{"compound": "WInSr2O6", "space_group": "#14", "method": "r2SCAN+U", "W atomic magnetic moment μ(W) [μ_B]": 0.44}
{"compound": "OsOF4", "space_group": "P21/c", "method": "r2SCAN+rVV10 shifted to the HSE06 gap", "RI at 589 nm (3° from the c axis)": 1.79, "RI at 589 nm (along b)": 1.83, "589 nm index of refraction with vibration direction approximately normal to (100)": 2.15}
{"compound": "In2IrSc8", "space_group": "#71", "method": "r²SCAN", "compression modulus [GPa]": 72}
{"compound": "InV4GeN2", "space_group": "#187", "method": "r²SCAN", "mean V Bader volume [Å3]": 9.8, "mean In Bader volume [Å3]": 22.4, "mean Ge Bader volume [Å3]": 19.4, "mean N Bader volume [Å3]": 10.3}